Simulation summary

Compound, Space group, System, Functional, Remark, Result
rhombohedral Sr2NF (strontium nitride fluoride), No. 166, "(11-20)-oriented surface, 7.6 Å thick film", AM05, doubtful: it includes the strain energy of another functional's geometry, surface energy σ 1.04 J m-2
tetragonal Li2PtF6 (lithium hexafluoroplatinate(IV)), No. 136, "(001)-oriented surface, 4.6 Å thick film", rSCAN, -, electron affinity (EA) 4.44 eV